At the r2SCAN meta-GGA level, a Ga atom (bonded to 5 O; 3.40 Å from the defect) at an O vacancy holding one H (charge +1; as H on metal; the missing O was bonded to 1 Ga and 2 Zn; nearest metals Zn at 2.1 Å, Ga at 2.2 Å, Zn at 2.5 Å, Zn at 3.3 Å and Ga at 3.8 Å) in amorphous InGaZnO4 of low density (5.53 g/cm³) (remark: not checked against measurements; a learned potential made the glass; includes a lasting rearrangement of the glass; without the cell's charged background, about 0.2 eV higher per unit of positive charge; with the core hole its sign may differ) shows a Ga 1s XPS binding energy shift (initial-state approximation) referenced to the mean of all Ga sites in the defect-free film of -0.14 eV and an initial-state Ga 1s core-level shift (CLS) from the same atom's binding energy in the pristine structure of 0.09 eV.